compound & space group & case & theory & total magnetic moment per atom [μB per atom] & measured \\
\hline
Ba$_5$V$_5$O$_{14}$ & P$\bar{3}$m1 & +0.5% isotropic strain within the (0001) plane & DFT-r2SCAN & 0.29 & - \\
A15 Fe & - & - & DFT-r2SCAN & 2.68 & Fe (Im-3m): saturation moment per atom = 2.2 μB (bulk) \\
Mo3InO9 & P6mm & +3.6% uniaxial strain along [0001], other dimensions held & r²SCAN-L & 0.08 & - \\
TaNi$_4$ & R$\bar{3}$m & - & DFT-HSE06 & 0.62 & - \\
C10H24N2NiO6 & C2 & at 4 GPa & vdW-DF-cx & 0.05 & - \\
Cu2ZnTiTe4 & Aem2 & - & DFT-r2SCAN & 0.02 & - \\
ZrRuCo$_4$ & F$\bar{4}$3m & +1% isotropic strain within the (001) plane & DFT-PBEsol & 1.06 & - \\
Y2FeC2 & C2/m & -1.5% biaxial strain in the (001) plane & DFT-PBEsol & 0.11 & - \\